| crystal | space group | case | functional | remark | result |
|---|---|---|---|---|---|
| La3Pd4Zn4 | Immm | - | PBEsol | - | bulk modulus 91 GPa |
| PbZn4Se2Te3 | I-4m2 | - | PBEsol | - | volume 28 Å³ per atom |
| YNi2TaO6 | R3 | - | PBEsol | - | bulk modulus 164 GPa |
| ZrIrNiSn | R3m | uniaxially strained by -1.2% along [11-20] | PET-MAD-S 1.6 (machine-learned potential) | - | volume 17 Å³ per atom |
| Ca5Li2 | C2/c | - | MACE-MPA-0 (machine-learned potential) | doubtful | shear modulus (Hill average) 8.48 GPa; Young's modulus (Hill average) 21.43 GPa; Poisson's ratio (Hill average) 0.263; longitudinal speed of sound in a polycrystal 4.367 km/s; transverse speed of sound in a polycrystal 2.477 km/s; elastic Debye temperature 246.6 K |
| Hf2IrPdSi2 | Pmc21 | - | HSE06 | - | calculated band gap 0.0 eV |
| KCO2H | Cmcm | +2% biaxial strain in the (100) plane, other dimensions held | r2SCAN | - | electron effective mass 1.94 electron masses |
| Zr2TiS4Se2 | P3m1 | - | HSE06+D3 | - | calculated smallest direct gap 0.780 eV |
| CB4Cl6O | R3m | under +4.5% shear between [11-20] and [0001] | r2SCAN+D3(BJ) | - | calculated smallest direct gap 4.544 eV |
| moncheite (platinum ditelluride) | - | - | v2-sregTM | - | density of states within about 0.2 eV of the Fermi level 0.408 states/eV per atom; mean Fermi velocity 5.448 10⁵ m/s |
| Ni5AuIn9 | P31m | - | PBEsol | - | density of states within about 0.4 eV of the Fermi level 0.300 states/eV per atom; shear modulus (Hill average) 48.54 GPa; Young's modulus (Hill average) 126.6 GPa; elastic constant C11 163.3 GPa; elastic constant C12 88.34 GPa; elastic constant C13 63.71 GPa |
| TiSe2 (titanium(IV) selenide) | R-3m | - | rev-vdW-DF2 | - | density of states within about 0.2 eV of the Fermi level 0.316 states/eV per atom |
| Ir3RuTe8 | R-3 | - | SevenNet-0 (machine-learned potential) | - | lowest optical phonon at the zone centre (negative if imaginary) 56.24 cm⁻¹ |
| Ta7Ni | Im-3m | biaxial ε_∥ = +1.5%, (110) plane | HSE06 | - | density of states within about 0.2 eV of the Fermi level 0.884 states/eV per atom; energy relative to the unstrained cell 4.549 meV/atom; mean in-plane stress, positive in tension 2.621 GPa |
| MgCdZn2O4 | Pm | -1% biaxial strain in the (010) plane | PBEsol | doubtful | long-wavelength refractive index (mean over directions) 2.254 |
| Zr3Se5Te | R3 | - | vdW-DF-cx | doubtful: it includes the strain energy of another functional's geometry | formation energy -1.3 eV per atom |